AgAlSiO4 (space group I-4) by DFT-PBEsol => ΔEf -2.3 eV/atom
trigonal Zr₆N (space group P3̄1m) by PET-MAD-S 1.6 (machine-learned potential) => ΔEf -0.6 eV/atom
Ti4Co2AlGa5 (space group I4mm) by DFT-HSE06 (remark: doubtful) => ΔEf -0.4 eV/atom
trigonal Zn₂PtHf₃ (space group P3̄m1) by optB86b-vdW => ΔEf -0.4 eV/atom
rhombohedral InBiO₃ (space group R3̄) by r2SCAN+D3(BJ) (remark: doubtful: it includes the strain energy of another functional's geometry) => ΔEf -1.5 eV/atom
AlZr6Sn (space group P-6m2) by DFT (LDA) (remark: doubtful: it includes the strain energy of another functional's geometry) => ΔEf -0.4 eV/atom
inverse Heusler Mn2CoSi (space group F-43m) by PET-OMat-S (machine-learned potential) => ΔEf -0.4 eV/atom
triclinic BiCdRbBr₃Cl₃ (space group P1) by DFT-PBEsol => ΔEf -1.2 eV/atom
monoclinic Cd₆SeS₃Te₂ (space group C2) by r2SCAN+D4 => ΔEf -0.7 eV/atom
tetragonal CuNiCo (space group P4mm) by AM05 (remark: doubtful: it includes the strain energy of another functional's geometry) => ΔEf 0.1 eV/atom
orthorhombic VFeO₄ (space group F222) by r2SCAN+rVV10 => ΔEf -2.1 eV/atom; vs observed: VFeO4 (P-1): formation enthalpy -277.72 kcal/mol (298 K)
tetragonal Al₅Pt₄Ni (space group P4/mmm) by DFT-r2SCAN => ΔEf -0.9 eV/atom
CdSn4SeTe4 (space group I4mm) by DFT-PBEsol => ΔEf -0.3 eV/atom
orthorhombic ZnBeTe₂ (space group Pmn2₁) by DFT-PBEsol => ΔEf -0.4 eV/atom
tetragonal NbSiSb (space group P4/nmm) by mBEEF => ΔEf -0.4 eV/atom
monoclinic BiTlAlAsTe₄ (space group P2/m) by DFT-r2SCAN => ΔEf -0.1 eV/atom
tetragonal AlCu₂Pt₂ (space group I4/mmm) by PET-OMat-S (machine-learned potential) => ΔEf -0.5 eV/atom
trigonal In₃TeSeS (space group P3m1) by TM => ΔEf -0.4 eV/atom
tetragonal Pt₂BaAs₂ (space group I4/mmm) by DFT-HSE06 (remark: doubtful: it includes the strain energy of another functional's geometry) => ΔEf -0.9 eV/atom
tetragonal RuMoTaW (space group P4mm) by DFT (LDA) (remark: doubtful: it includes the strain energy of another functional's geometry) => ΔEf -0.1 eV/atom
rock-salt SnSb by TM => ΔEf -0.1 eV/atom
tetragonal CuNi₅ (space group P4/mmm) by BLYP => ΔEf 0.0 eV/atom
tetragonal HgNaSbTe₄ (space group I4̄) by GAM (remark: doubtful: it includes the strain energy of another functional's geometry) => ΔEf -0.1 eV/atom
monoclinic Ga₃BNAs₃ (space group Cm) by rev-vdW-DF2 (remark: doubtful: it includes the strain energy of another functional's geometry) => ΔEf -0.1 eV/atom